Calculated properties

r2SCAN predicts that SrB12H12 in P31c, trigonal (remark: signs depend on the cell's orientation) has an electronic contribution to the Pockels coefficient r33 of -1.59 pm/V, an electronic contribution to the Pockels coefficient r51 of 0.79 pm/V, an electronic contribution to the Pockels coefficient r13 of 0.80 pm/V and an electronic contribution to the Pockels coefficient r11 of -0.04 pm/V.

r2SCAN+rVV10 predicts that Cs2Ni3S4 in P63/mmc, hexagonal (at 300 K) has a κL ∥ a (within one 100 nm grain) of 3.5 W m-1 K-1, a lattice thermal conductivity along the b axis within a single 100 nm grain of 3.5 W m-1 K-1 and an intragrain lattice thermal conductivity along c for a grain size of 100 nm of 0.58 W m-1 K-1.